Simulation summary

compound & symmetry & case & functional & remark & result \\
\hline
USb2O6 & #12 & - & r2SCAN+SOC & The undoped crystal's own electrons and holes change the coefficient by 10 μV/K or more up to 10¹⁸ per cm³ at 900 K, and the second set's often at heavier doping and lower temperature too. Those values hang on the gap, and on giving electrons and holes the same relaxation time. r2SCAN usually makes a gap too narrow. HSE06 gives these bands a gap of 2.43 eV & undoped carriers of each sign (900 K) 4.5e+17 per cm³ \\
Bi2Te2S & #11 & - & r2SCAN+SOC & The undoped crystal's own electrons and holes change the coefficient by 10 μV/K or more up to 10¹⁹ per cm³ at 300 K, up to 10²⁰ at 600 K and up to 10²¹ at 900 K, and the second set's often at heavier doping and lower temperature too. Those values, of which some even have their sign reversed, hang on the gap, and on giving electrons and holes the same relaxation time. r2SCAN usually makes a gap too narrow. HSE06 gives these bands a gap of 0.18 eV & undoped carriers of each sign (300 K) 3.9e+18 per cm³; undoped carriers of each sign (600 K) 3.3e+19 per cm³; undoped carriers of each sign (900 K) 9.8e+19 per cm³ \\
Ca2NI & P63/mmc & holes & r2SCAN+SOC & - & Seebeck coefficient at 300 K (doping 1e+18 per cm³) 470 μV/K; Seebeck coefficient at 300 K (doping 1e+19 per cm³) 281 μV/K; Seebeck coefficient at 300 K (doping 1e+20 per cm³) 147 μV/K; Seebeck coefficient at 300 K (doping 1e+21 per cm³) 99 μV/K \\
Co3TeO6 (cobalt orthotellurate) & #146 & - & r2SCAN+U & without LO-TO splitting & highest zone-center phonon frequency 676 cm⁻¹ \\